DFT results

| crystal | system | theory | remark | result |
|---|---|---|---|---|
| amorphous InGaZnO4 of low density (5.53 g/cm³) | O atom (bonded to 1 Ga and 3 Zn; 3.34 Å from the defect) at an O vacancy holding one H (charge -1; as H on metal; the missing O was bonded to 3 In and 1 Ga; nearest metals Zn at 1.4 Å, In at 1.8 Å, In at 2.3 Å, Ga at 3.0 Å and Ga at 3.5 Å) | LAK on r2SCAN geometries | such values missed their lab check; a learned potential made the glass; metals trap two of the electrons, and in HSE06 such forms are almost never as stable as charge +1; includes a lasting rearrangement of the glass | ¹⁷O quadrupolar coupling constant C_Q 2.69 MHz |
| a-SiO2 with an OH site density of 4.1 sites/nm² | reaction [C4H10O3P]* + Ru(tmm)(CO)3 → [C4H10O3P]Ru(tmm)(CO)2* + CO (Ru(tmm)(CO)3 = tricarbonyl(trimethylenemethane)ruthenium) at a full inhibitor layer of butylphosphonic acid (bound by BuPO3H2 + OH* → PC4H10O3* + H2O; 3.4 per nm²), less one molecule per cell,, 1.45 nm² cell, gas at 10 Pa | transition-state theory on ωB97M-V//r2SCAN+rVV10 | not checked against measurements; an unconfirmed saddle; one patch of a glass that a learned potential made; the slab has a lower form; with estimated vibrations | Arrhenius activation energy referenced to the adsorbed state at 250 °C 1.58 eV; log10(k/s⁻¹) from the adsorbed state at 250 °C -3.3; log10 of the backward rate constant (s⁻¹) at 250 °C 7.0; log10 of the probability of reaction per gas-surface collision at 250 °C -14.1 |
| substitutional Co impurity at a lattice site 4.2 Å beneath the (0001) surface of Ru | - | BEEF-vdW on rescaled rev-vdW-DF2 geometries | the same calculation in rev-vdW-DF2 missed its lab check on pure metals; a lower magnetic state may have been missed | energy of substituting an atom from ferromagnetic solid cobalt for ruthenium, with the removed atom going to solid ruthenium 0.38 eV |
| MoOF3* → MoOF2* + F* on Mo(110) precovered with 10.7 O/nm² | 1.12 nm² cell | r2SCAN+rVV10//rev-vdW-DF2 | the same calculation in rev-vdW-DF2 missed its lab check on clean surfaces' barriers; the layer rearranges into a higher form than its reference, and a lower one may exist; the layer has a lower arrangement that the search missed | forward activation barrier from the adsorbed reactant 0.79 eV |
| polar orthorhombic (Pca21) Hf0.5Zr0.5O2 with Lu on 6.25% of the cation sites and compensating vacancies on 1.56% of the O sites | (001) film at -2% biaxial strain, one quasi-random Hf15Zr15Lu2O63 cell | PBEsol | not checked against measurements | tr(ε^S)/3 (static, relative) 22.4; static dielectric constant normal to the film at fixed strain 24.4; average ion-clamped dielectric constant ε∞ 5.26; static dielectric tensor component ε11 at fixed strain, with 1 along the long axis a 19.5; clamped static relative permittivity along b 23.4; κ along the polar axis c (static, fixed strain) 24.4 |